Within r²SCAN, Ag2B [Immm, No. 71] is found to have a volumetric mass density of 8.580 g/cc, an average nearest-neighbor distance of 2.421 Å, a lattice parameter a of 3.956 Å, a b lattice parameter of 3.962 Å, a c of 5.595 Å and an average nearest-neighbor distance at the 3-coordinate Ag site of 2.423 Å.

ordered CuInS1.5Te0.5 [C2, No. 5] was studied in PET-MAD-S 1.6+D3(BJ) (machine-learned potential), where its modulus of rigidity (Hill average) equals 22.70 GPa, its Young's modulus (Voigt–Reuss–Hill average) equals 61.08 GPa, its νH equals 0.346, its longitudinal sound velocity vl (polycrystalline) equals 4.266 km/s, its transverse sound velocity vt of the polycrystalline aggregate equals 2.072 km/s and its ΘD (elastic) equals 244.5 K.